Simulation summary

Rb2ReBr6 (#225) / r2SCAN with spin-orbit coupling in second variation / orbital moment of the most magnetic atom in r2SCAN -0.096 μB
Ta2Ni3P (#194) / r²SCAN / density 12.53 g/cm³ / energy above competing phases 124 meV/atom / cohesive energy 6.03 eV/atom / states at Fermi level 0.53 per eV per atom
CsTlO2 (#166) / AFQMC on cohesion (with the RPA's size correction) / cohesive energy by AFQMC 3.24 eV per atom / share of the cohesive energy that comes from correlation 67 %
Rb4MoO4(O2) (#1) / r2SCAN+rVV10 / net moment 0.00 μB/atom
CuSi2O5 (#36) / r2SCAN+D4 / energy of formation -2.42 eV/atom
Lu4W3Mo3O24 (#18) / r²SCAN / density 4.68 g/cm³ / energy above competing phases 0 meV/atom / cohesive energy 6.48 eV/atom
He2NiO2 (R-3m) / r2SCAN+rVV10 / bulk modulus 26 GPa
titanite-type CaAlTaO5 / r2SCANh / energy of formation -3.34 eV/atom